Q: What does LDA on r2SCAN+rVV10 geometries give for an unsupported (001) nanosheet comprising 6 cationic layers of m-Hf$_{0.5}$Zr$_{0.5}$O$_2$ (P21/c) (Hf and Zr on alternating planes, 2×1 lateral cell, bare faces, 2 In_Hf + 1 V_O in each 53 Å² cell, dopants in the first subsurface cation plane of the face that had the lower vacuum level prior to doping) (remark: not checked against measurements; includes a lasting rearrangement of the host)?
A: The ΔE$_{sol}$ per In, C-type In$_2$O$_3$ → m-HfO$_2$ is 0.613 eV per In and the vacuum-level step of the doped film minus that of the undoped film (each as the originally higher-level face minus the other) is -0.33 eV.